Simulation summary

Al4Mg2Sr3 (space group C2/m), (010)-oriented surface, 9.6 Å thin film by DFT (PBEsol) -> E_surf 0.74 J/m²